{"formula": "alpha-Al2O3", "sg": "R-3c", "case": "V_{O}-Y_{Al} pair, charge +1, spin 1/2, about C1 symmetry, nucleus: O with 4 Al at 1.87 to 1.96 Å, 3.29 Å from the atom with the most spin", "xc": "r2SCAN on HSE06 geometries", "remark": "in a test radical the isotropic part was over 25% off the all-electron value", "isotropic ¹⁷O hyperfine coupling a [MHz]": -34.2, "axial ¹⁷O hyperfine coupling b (A∥ = a + 2b) [MHz]": -6.46}
{"formula": "adlayer of EtCp on Al/Ru-terminated RuAl(110)", "case": "slab cell with a surface area of 1.77 nm²", "xc": "r2SCAN+rVV10//rev-vdW-DF2", "remark": "not checked against measurements; the slab's lower magnetic state isn't used", "mean formation energy per adsorbate (0.6 per nm², against CH4(g) and H2(g)) [eV]": 5.85, "mean formation energy per adsorbate (1.1 per nm², against CH4(g) and H2(g)) [eV]": 5.84, "mean formation energy per adsorbate (1.7 per nm², against CH4(g) and H2(g)) [eV]": 5.85, "mean formation energy per adsorbate (2.3 per nm², against CH4(g) and H2(g)) [eV]": 5.95, "mean formation energy per adsorbate (2.8 per nm², against CH4(g) and H2(g)) [eV]": 6.27, "mean formation energy per adsorbate (3.9 per nm², against CH4(g) and H2(g)) [eV]": 6.66}
{"formula": "fluorinated wurtzite ZnO (10-10) surface with an F coverage of 11.9 nm⁻²", "case": "ligand transfer F* + SiI(CH3)3 → I* + SiF(CH3)3, which hands I to a top Zn atom (originally bonded to 4 F and 1 O), 1.34 nm² slab cell", "xc": "RPBE//r2SCAN+rVV10", "remark": "not checked against measurements; the surface is metastable, as it has a lower form", "energy of the most strongly bound state found (relative to the separated reactants) [eV]": -0.70, "reaction energy (from the most strongly bound state found to the separated products) [eV]": -0.36}
{"formula": "amorphous oxide with a metal composition of In:Ga:Zn = 1:2:1", "case": "Ga atom (bonded to 4 O; 2.88 Å from the defect) at an O vacancy holding one H (charge +1; as H on metal; the missing O was bonded to 2 Ga and 1 Zn; nearest metals Ga at 1.7 Å, Zn at 2.2 Å, Ga at 2.9 Å, Ga at 3.0 Å and Zn at 3.3 Å)", "xc": "r2SCAN", "remark": "such values missed their lab check; a learned potential made the glass; includes a lasting rearrangement of the glass", "quadrupole coupling C_Q of ⁷¹Ga [MHz]": -15.8, "field-gradient asymmetry η": 0.58}
{"formula": "O dangling bond (backed by one Ge) with F in place of the O near the interface of GeO2 on Ge(001) (model 2)", "case": "4.3 Å deep in a-GeO2, measured from interface 2", "xc": "HSE06", "remark": "one site in one model; not checked against measurements", "passivation reaction energy (negative if exothermic) exchanging atoms with F2 molecules and O2 molecules (Fermi level at mid-gap of Ge) [eV]": -2.23}
{"formula": "W", "sg": "Im-3m", "case": "O_i–O_i defect pair, supercell of 108 sites, d(O–O) = 2.11 Å, 2 host neighbors in common, CN(O–W) = 4 each", "xc": "r2SCAN", "change in the relaxation volume on pairing [Å³]": -0.7, "largest displacement of a host atom [Å]": 0.24, "Bader charge of O [e]": -1.24, "shortest O-W distance [Å]": 1.94}
{"formula": "TaCl5 adsorbed on Al-terminated Al3Ta(110) precovered with 17.2 H per nm²", "case": "1.4 nm² cell", "xc": "r2SCAN+rVV10//rev-vdW-DF2", "remark": "the same calculation in rev-vdW-DF2 missed its lab check on clean surfaces; the surface itself rearranges; it may split as it lands; the search may have missed a lower arrangement of the layer; may include a further rebuilding of the surface", "adsorption energy (negative if bound) [eV]": -1.81}
{"formula": "a free-standing (111) film of 6 cation layers cut from polar orthorhombic (Pca21) ZrO2", "case": "polar axis c, with 1 × (OH⁻ added on the positive face and H⁺ added on the negative face), doped with 2 Al for Zr and 1 O vacancy per 46 Å² cell, dopants in the outermost cation layer at the polarization's negative face", "xc": "one-shot HSE06 on r2SCAN+rVV10 orbitals and geometries", "remark": "not checked against measurements; includes a lasting rearrangement of the host; sensitive to the arrangement of H; the k-mesh can miss a band edge", "ionisation energy (polarization's positive face) [eV]": 7.29, "ionisation energy (polarization's negative face) [eV]": 7.75, "electron affinity (polarization's positive face) [eV]": 2.13, "electron affinity (polarization's negative face) [eV]": 2.58, "theoretical band gap (counting any surface states) [eV]": 5.16}
{"formula": "Mo", "sg": "Im-3m", "case": "ordered alloy with Ru on 1 of 16 Mo sites, neutral Mo15Ru cell of symmetry Pm-3m, in tension along [100], other stresses relaxed", "xc": "r2SCAN", "distance between the Mo-Mo neighbours that the load stretches most (at 0% tensile strain) [Å]": 3.163, "distance between the Mo-Mo neighbours that the load stretches most (at 1% tensile strain) [Å]": 3.196, "distance between the Mo-Mo neighbours that the load stretches most (at 2.5% tensile strain) [Å]": 3.246, "distance between the Mo-Mo neighbours that the load stretches most (at 5% tensile strain) [Å]": 3.329, "distance between the Mo-Mo neighbours that the load stretches most (at 7.5% tensile strain) [Å]": 3.415, "distance between the Mo-Mo neighbours that the load stretches most (at 10% tensile strain) [Å]": 3.503}
{"formula": "InP", "case": "Si_{In}-O_{P} pair, charge +1, spin 1/2, about Cs symmetry, nucleus: P with 4 In at 2.54 to 2.57 Å, 2.54 Å from the atom with the most spin, mean of 2 alike", "xc": "HSE06", "remark": "this charge is never the stable one", "net spin on the atom (in its Voronoi cell) [electrons]": 0.051, "net s spin on the atom (in its PAW sphere) [electrons]": 0.004, "net p spin on the atom (in its PAW sphere) [electrons]": 0.023, "net d spin on the atom (in its PAW sphere) [electrons]": 0.001}
{"formula": "scandium and vanadium co-doped HfO2, monoclinic P21/c polymorph, 6.25% and 6.25% of cation sites respectively", "case": "fully relaxed Hf28Sc2V2O64 supercell, one special quasi-random structure", "xc": "r2SCAN+rVV10", "mean Born effective charge of Sc [e]": 3.99, "mean Born effective charge of Hf [e]": 5.19, "mean Born effective charge of V [e]": 5.61, "mean Born effective charge of O [e]": -2.57}
{"formula": "the reaction Al(acac)Cl2* → AlCl2* + acac* on Al/Cu-terminated η2-CuAl(001) (axes b < c < a)", "case": "acac: acetylacetonate", "xc": "rev-vdW-DF2", "remark": "this method missed its lab check; the saddle has no imaginary mode on a rigid slab; the barrier may be too low, as DFT didn't follow the whole path", "activation barrier from the adsorbed reactant [eV]": 1.52, "energy of the transition state relative to the gas-phase reactant [eV]": -0.86}